{"formula": "hexagonal Xe", "sg": "#194", "experimental value": "Xe (fcc, Fm-3m): band gap 9.3 eV", "xc": "HISS+SOC", "calculated Eg (direct) [eV]": 7.386}
{"formula": "rhombohedral Si5CSn4", "sg": "#160", "case": "ε_biax = -1% in the (11-20) plane", "xc": "r²SCAN", "density of states within about 0.2 eV of the Fermi energy [states/eV per atom]": 0.059, "strain-induced change in total energy [meV/atom]": 2.551, "average in-plane stress (tensile positive) [GPa]": -1.691}
{"formula": "rhombohedral Cu-Ni-Al compound CuNiAl12", "sg": "#148", "case": "-1.5% [11-20] uniaxial strain", "xc": "PBEsol", "atomic volume [Å³/atom]": 15.0}
{"formula": "tetragonal radium chromium sulfide (RaCrS2)", "sg": "#129", "case": "ε_biax = +3% in the (001) plane", "xc": "TASK", "density of states within about 0.2 eV of the Fermi energy [states/eV per atom]": 0.175, "spin polarization near the Fermi level [%]": 100, "largest single-site spin moment (m_max) [μB]": 3.856}